| crystal | symmetry | case | method | remark | result |
|---|---|---|---|---|---|
| amorphous SiO2 with 4.1 OH per nm² | - | band of the bend of CH bonded to two C and Hf (mixed with the C-C stretch of CH bonded to two C and Hf; the 4th highest in wavenumber of 6 such; 2 modes per cell) at the reacting site after the step O-H* + O-Hf(C5H5)(NMe2)2* → (O)2Hf(C5H5)(NMe2)* + HNMe2 (earlier: HfCp(NMe2)3 binds at O-H and loses NMe2 as HNMe2), 1.5 nm² cell | DFT-PBEsol | such values missed their lab check in r2SCAN+rVV10; one small patch, and a learned potential made the glass; the product may have lower forms | intensity-weighted mean harmonic frequency 1007 cm-1 |
| β-gallia | C2/m, monoclinic | vacancy on the O sublattice (V_O), on O bonded to 3 Ga at 1.91 Å on average, magnetization 0 μB per cell at charge +2 and 1 μB per cell at charge +1, not the lowest-energy form at charge +2 | DD-r2SCAN | one charge is never the lowest (negative U); one vibration describes it poorly; from an extrapolated curve; such barriers missed their lab check, and real ones can be far lower | classical barrier for electron capture at charge state +2 (configuration-coordinate diagram) 0.04 eV; Marcus-theory energy barrier to electron capture, initial charge +2 0.02 eV |
| surface reaction MoO2Br2(ads) + Si(ads) → MoO2Br(ads) + SiBr(ads) on Mo(110) bearing 10.7 preadsorbed Si per nm² | - | 1.12 nm² of surface per periodic cell | r2SCAN+rVV10//rev-vdW-DF2 | the same calculation in rev-vdW-DF2 missed its lab check on clean surfaces' barriers; the surface itself rearranges; only an estimate, as no saddle converged | ΔE_TS relative to the clean surface (gas-phase reference for both) 2.80 eV |
| TiN(111) with a full monolayer of O at the next-layer N lattice sites and 1/3 ML H bonded to O | - | reaction O-H* + HfCp2Me2 → O-Hf(C5H5)2Me* + CH4 (HfCp2Me2 = bis(cyclopentadienyl)dimethylhafnium), lateral cell area 0.93 nm², under 10 Pa of gas | transition-state theory on rev-vdW-DF2//r2SCAN+rVV10 | this method missed its lab check on sticking probabilities; a higher saddle may lie on the way | activation energy of the reaction from the adsorbed state, from the local Arrhenius slope at 250 °C 0.63 eV; decadic logarithm of the rate coefficient in s⁻¹ for reaction out of the adsorbed state at 250 °C 6.9; log10 of the reaction probability per surface collision at 250 °C -4.1 |
| monoclinic ZrO2 | P21/c | Cl on O's site next to a vacancy of O, charge -2, spin 1/2, on the O site with 4 Zr at a mean 2.21 Å and the O site with 3 Zr at a mean 2.09 Å, about C1 symmetry, nucleus: Zr with 6 O at 2.08 to 2.28 Å, 3.28 Å from the atom with the most spin | r2SCAN on HSE06 geometries | hardly checked against measurements for such a metal; much of the isotropic part may be the PAW potential's error; the isotropic part is numerically unsure by about 3 MHz; the orbital term is left out, and may be large; the isotropic part lacks core polarization; in a test radical the isotropic part was over 25% off the all-electron value | isotropic ⁹¹Zr HFCC -2.79 MHz |
| [Zn(H2O)6]²⁺ + NH2OH ⇌ [Zn(NH2OH)(H2O)5]²⁺ + H2O in water | - | ligand, in any protonation state: hydroxylamine | LC-ωPBE-D3(BJ)/SMD//B3LYP-D4 with no outer waters | the same calculation in ωB97M-V/SMD missed its lab check; the method's mean absolute error on like measurements is 8.8 log units; a structure keeps a stray imaginary mode | log10 of the complex formation constant at 25 °C 1.9 |
| SiCl2 on W(110) | - | - | r2SCAN+rVV10//rev-vdW-DF2 | the same calculation in rev-vdW-DF2 missed its lab check on binding energies; some starts fell apart, so it may be short-lived | G_ads (harmonic), 10 Pa, 200 °C -2.28 eV; G_ads (harmonic), 10 Pa, 300 °C -2.02 eV; G_ads (harmonic), 10 Pa, 400 °C -1.76 eV |
| aqueous conversion of [Hf(H3SiO4)(OH)3(H2O)2] (distorted octahedral, singlet, ligand bound by 1 O, protonated at O ×3) to [Hf(H3SiO4)(OH)3(H2O)] (trigonal bipyramidal, singlet, ligand bound by 1 O, protonated at O ×3) | - | balanced by liquid water; ligand, in any protonation state: silicate | ωB97M-V/SMD//B3LYP-D4 with no outer waters | not checked against measurements | ΔG°(25 °C) 11.7 kJ mol⁻¹ |
| P_C at a C dangling-bond site backed by three Si atoms near the SiO2/4H-SiC{0001} interface | - | in the 4H-SiC, 0.9 Å away from interface 2 with SiO2, C face (000-1) | DFT (r2SCAN) | one site in one model; not checked against measurements | passivation reaction energy (negative if exothermic) exchanging atoms with black P and graphite (Fermi level at mid-gap of 4H-SiC) -0.96 eV |
| HfO2 | Pca21 | Ta on Hf's site, net spin 1 μB at charge -2 and 0 μB at charge -3, in a metastable form at charge -3 | hybrid DFT (HSE06) | one charge is never the lowest (negative U) | mass-weighted lattice relaxation ΔQ between the -2 and -3 charge states 9.10 amu^½ Å; ΔR_max between charge states -2 and -3 0.52 angstrom |
| loss of H⁻ from C2H3Cl on gas-phase electron attachment to leave neutral CHClCH | - | parent molecule: chloroethylene | CCSD(T)//ωB97X-D3(BJ) | not checked against measurements | thermochemical threshold at 0 K 4.05 eV |
| isolated system of one neutral bromine atom and one neutral rubidium atom | - | lowest potential curve found, separated-atom asymptote set to zero | scalar-relativistic CCSD(T) | not checked against measurements | interaction potential at an internuclear distance of 1.2 Å 83.29 eV; interaction potential at an internuclear distance of 1.3 Å 57.56 eV; interaction potential at an internuclear distance of 1.4 Å 40.62 eV; interaction potential at an internuclear distance of 1.5 Å 29.32 eV; interaction potential at an internuclear distance of 1.6 Å 21.03 eV; interaction potential at an internuclear distance of 1.8 Å 9.486 eV |
| VN | P-6m2 | W migration by the vacancy mechanism, on V's site, paired with a vacancy of V | RPBE on r2SCAN geometries | not checked against measurements; activation energies built on it missed their lab check | E_m along [001] 3.37 eV; upper-bound activation energy for migration in three dimensions 3.89 eV; highest saddle-point energy for solute jumps, relative to the most stable solute–vacancy pair 3.37 eV |
| (0001) surface of β-Si3N4 with NH2 and NH coverages of 6.0 and 6.0 nm⁻² | - | F atom (in F5Mo; bonded to Mo; 2.1 Å above the adsorbate-free surface's top heavy atom; one of 4 alike) of reacted MoF6 (split into F5H2MoN (with NH2 from the slab, with no bond to the surface) and F (on Si)), areal coverage of 0.67 per square nanometer | PBEsol ΔSCF on r2SCAN+rVV10 geometries | its lab check passed, but had no case like this; other products may be lower; less sure, as electrons probably drifted into a level that the hole pulls down | F 1s core ionization energy (relative to the vacuum level of the surface with no adsorbate, calibrated using one experimental peak) 688.91 eV |
| anatase TiO2 with 1 Be for Ti and 1 W for Ti in 8 formula units | - | lowest arrangement found, stress-free, space group P1, the ideal anatase cell's axes a ≤ b | DFT-PBEsol | not checked against measurements | a-axis length 3.764 angstrom; cell length b 3.785 angstrom; cell length c 9.565 angstrom; volume per f.u. 34.07 Å^3; max(abs(α − 90°), abs(β − 90°), abs(γ − 90°)) 0.4 deg |
| low-density a-InGaZnO4 (ρ = 5.24 g/cm³) | - | O atom (bonded to 2 In and 1 Zn; 3.50 Å from the defect) at an O vacancy holding two H (charge 0; as two H on metals; the missing O was bonded to 2 In and 2 Zn; nearest metals In at 1.9 Å, In at 2.2 Å, Zn at 2.3 Å, Zn at 2.3 Å and Ga at 3.4 Å) | HSE06 on r2SCAN geometries | such values missed their lab check; a learned potential made the glass | NQCC C_Q for ¹⁷O 5.50 MHz |
| EtCpH adsorbed on Ni/Si-terminated NiSi(111) | - | EtCpH: 1-ethylcyclopentadiene | rev-vdW-DF2 | this method missed its lab check on binding energies | G_ads (harmonic), 10 Pa, 200 °C -0.54 eV; G_ads (harmonic), 10 Pa, 300 °C -0.23 eV; G_ads (harmonic), 10 Pa, 400 °C 0.08 eV |
| elemental silicon (Si) | - | Mo in an interstitial position (Mo_i), charge +1, spin 1/2, about C3v symmetry, nucleus: Si with 4 Si at 2.36 to 2.37 Å, 5.93 Å from the atom with the most spin, mean of 3 alike | r2SCAN on HSE06 geometries | sensitive to the k-mesh; the isotropic part lacks core polarization | ²⁹Si isotropic hyperfine coupling constant -6.52 MHz; anisotropic part b of the silicon-29 hyperfine interaction (where A∥ = a + 2b) -1.37 MHz |
| intermediate in the aqueous cleavage of the Ge-Si bond of GeH2(SiH3)-SiH3 (a cluster model of SiGe) by OH⁻ with N(CH3)4⁺ | - | 3 further explicit waters, etchant at 1 mol/L, its parts already together, direct path with no adduct; at this point: with the bond broken and a new group on the center | B3LYP-D4/C-PCM | - | d(Ge–Si) for the bond to the leaving group 4.255 angstrom; interatomic distance between Ge and O in the new bond 1.834 angstrom; angle between the newly bound group and the leaving group at the reaction center 47 deg |
| the reaction Al(CH3CH(CH2)CH3)3* → Al(CH3CH(CH2)CH3)2* + CH3CH(CH2)CH3* on Al/Sc-terminated Al3Sc(111) | - | - | harmonic transition-state theory on optB88-vdW//rev-vdW-DF2 | the same calculation in rev-vdW-DF2 missed its lab check on barriers | log10 of the forward rate constant in s⁻¹ at 200 °C 8.5; log10 of the forward rate constant in s⁻¹ at 300 °C 9.0; log10 of the forward rate constant in s⁻¹ at 400 °C 9.4; log10 of the reverse rate constant in s⁻¹ at 300 °C, per site at unit coverages 5.7; log10 of the reaction probability per gas-surface collision at 300 °C 0.0 |
| reaction 2 Ni(CH2CHCH2)Cp(g) + SiH2Cl2(g) → Ni2Si(s) + 2 CpH(g) + 2 CH2CCH2(g) + 2 HCl(g) | - | - | r2SCAN+rVV10//rev-vdW-DF2 | this method missed its lab check, putting depositions too far uphill | electronic energy of reaction 1.99 eV; Δ_rG at 200 °C, p_i = 1 bar for every gas -0.37 eV; Δ_rG at 300 °C, p_i = 1 bar for every gas -0.82 eV; Δ_rG at 400 °C, p_i = 1 bar for every gas -1.26 eV |
| amorphous In-Ga-Zn oxide (In:Ga:Zn = 3:1:2) | - | In atom (bonded to 5 O and 1 H; to 6 O without the defect; 1.94 Å from the defect) at an O vacancy holding one H (charge +1; as H on metal; the missing O was bonded to 3 In and 1 Zn; nearest metals Zn at 2.0 Å, In at 2.2 Å, In at 2.5 Å, In at 2.5 Å and In at 3.6 Å) | DFT (r2SCAN) | not checked against measurements; a learned potential made the glass; without the cell's charged background, about 0.2 eV higher per unit of positive charge; with the core hole its sign may differ | In 1s BE shift (initial state only) vs. mean In BE of the defect-free film -0.19 eV; initial-state In 1s core-level binding energy shift relative to the same atom in the defect-free structure 0.36 eV |
| SrTiO3 (perovskite, 8 f.u.) with Ga-for-Ti substitution (×1) and interstitial H (×1) | - | zero-stress geometry in P1, lowest-energy atomic arrangement found, axes chosen so that a_pc ≤ b_pc ≤ c_pc | DFT-PBEsol | not checked against measurements; functionals disagree on whether it's polar; the cell is polar, so this may be a frozen ferroelectric's response; omits the quantum motion that keeps real SrTiO3 non-polar; includes local shifts around the defects | P_ion (formal charges) 12.0 μC cm⁻² |
| the gas-phase reaction SiF3(NHEt) → SiHF3 + HN=CHMe | - | - | ωB97M(2)//PBE0-D3(BJ) | not checked against measurements | one-step enthalpic barrier at 298 K 308.9 kJ mol⁻¹ |
| amorphous In-Ga-Zn oxide (In:Ga:Zn = 5:1:6) | - | In atom (bonded to 5 O at 2.08 to 2.17 Å), defect-free, quenched sample 4 | HSE06 on r2SCAN geometries | such values missed their lab check, which had only other elements; a learned potential made the glass | ¹¹⁵In quadrupolar coupling constant C_Q 122 MHz |
| a-Al2O3 (7.2 OH/nm²) | - | O atom (bonded to C and Ti, and to Al of the surface) of intact adsorbed Ti(OMe)4, areal coverage of 0.90 per square nanometer | PBEsol ΔSCF on r2SCAN+rVV10 geometries | not checked against measurements; one small patch, and a learned potential made the glass; the surface is metastable, as it has a lower form | core-level O 1s binding-energy shift (relative to O bonded to C and Ti in gaseous Ti(OMe)4) 0.63 eV |
| the aqueous cleavage of the Si-N bond of Si(NH2)(OH)2-NH2 (a cluster model of silicon nitride) by acid hydrolysis with H3O⁺ | - | 3 further explicit waters, etchant at 1 mol/L, associative path | ωB97M-V/C-PCM//B3LYP-D4 | this method missed its lab check; ωB97M-V's Si-N barriers are far below those from measured etch rates | largest free energy barrier at 25 °C measured from the reactants or any preceding minimum 27.5 kJ mol⁻¹; log10 k (Eyring, per bond, k in s⁻¹, 25 °C, 1 M etchant) 8.0 |
| cubic rhodium monosilicide | P2_13, cubic | (110) single crystal, transport along [001], fully diffuse surface scattering (p = 0) | r2SCAN + a Boltzmann size-effect model | not checked against measurements; its bulk resistivity comes from a calculation that missed its lab check; leaves out conduction by topological surface states | thin-film resistivity at 295 K and 5 nm thickness 137 μΩ·cm; thin-film resistivity at 295 K and 10 nm thickness 105 μΩ·cm; thin-film resistivity at 295 K and 20 nm thickness 85.8 μΩ·cm |
| 180°-twisted ZrSe2 bilayer with AbC AcB stacking | - | stacking order: bottom → top, anions: uppercase, doping: symmetric dual gate, carrier temperature: 300 K, geometry: fixed, step: top vacuum − bottom vacuum, each extrapolated to midway between the outermost atoms | r2SCAN+rVV10 | this method missed its lab check | potential step at a p-type carrier density of 3×10¹³ cm⁻² 29.8 mV; potential step at a p-type carrier density of 1×10¹³ cm⁻² 38.6 mV; potential step at a p-type carrier density of 0.3×10¹³ cm⁻² 51.7 mV; electrostatic potential difference across the undoped stack 64.2 mV; step in electrostatic potential with 0.3×10¹³ excess electrons per cm² 44.8 mV; step in electrostatic potential with 1×10¹³ excess electrons per cm² 26.0 mV |
| Al,Gd-codoped polar orthorhombic (Pca2_1) HfO2 with Al on 3.12% and Gd on 3.12% of the cation sites and compensating vacancies on 1.56% of the O sites | - | cell and ions relaxed to zero stress, single Hf30AlGdO63 SQS cell, single-domain state, 1 along the long axis, 3 along P measured from the fluorite phase | DFT-PBEsol | not checked against measurements | d33 -2.2 pm/V; d31 -3.6 pm/V; d32 -1.6 pm/V; d15 -2.8 pm/V; d24 8.9 pm/V; film piezoelectric modulus d33,f under substrate clamping, along c -3.69 pm/V |
| Pca2_1 Hf0.5Zr0.5O2 (100) slab in vacuum (6 cation layers) | - | c is the polar axis, cation planes alternate between Hf and Zr, 2×1 surface unit cell, nothing adsorbed | PBEsol on r2SCAN+rVV10 geometries | not checked against measurements | surface energy γ (mean of both faces) 1.5 J/m^2; total energy relative to the bulk m-phase (P21/c) 455.3 meV per cation; parent bulk phase energy with the monoclinic (P21/c) bulk set to zero 55.2 meV per cation; E_vac at the face with positive polarisation charge referenced to E_vac at the face with negative polarisation charge -0.65 eV |
| otherwise clean Si(001)-2×1 with one Ge atom in the nearest top site of the same kind that isn't bonded to the site | - | reaction BH2* → BH* + H* (decomposition of an adsorbed fragment; the group's H moves to a surface Si atom that is three or more bonds from its site, and its B atom bonds to a surface Si atom that is two bonds from its site) at the two atoms of one dimer (Si-BH2 and Si-H), cell cross-section 2.36 nm² parallel to the surface | rev-vdW-DF2//r2SCAN+rVV10 | r2SCAN+rVV10 missed its lab check on barriers; a bare dimer is flat rather than buckled in some state; a spin crossing wasn't calculated; a structure isn't fully relaxed; the surface rearranged as it relaxed | forward activation energy 1.83 eV; activation energy of the reverse reaction 2.09 eV |